{"formula": "BaAuZn", "sg": "C2/m", "xc": "r2SCAN meta-GGA", "atomic volume [Å^3/atom]": 27.4}
{"formula": "Mg14MnFeO16", "sg": "P4/mmm", "xc": "r2SCAN+U shifted to the HSE06 gap", "n_o(589 nm)": 1.77, "refractive index n in the crystallographic c direction at λ = 589 nm": 1.79}
{"formula": "Sr2Cu3Ga5", "sg": "P-4m2", "xc": "r2SCAN meta-GGA", "C11 [GPa]": 109, "C12 [GPa]": 34.5, "C13 [GPa]": 53.4, "C33 [GPa]": 106, "C44 [GPa]": 28.6, "C66 [GPa]": 23.6}
{"formula": "Au3SiBi", "sg": "Imma", "xc": "r2SCAN meta-GGA", "Au 5d electron count per atom (filled states)": 9.6, "band center ε_5d − E_F of occupied Au states [eV]": -4.85, "Si 3p electron count per atom (filled states)": 3.0, "band center ε_3p − E_F of occupied Si states [eV]": -3.98, "Bi 6s electron count per atom (filled states)": 2.0, "band center ε_6s − E_F of occupied Bi states [eV]": -10.96}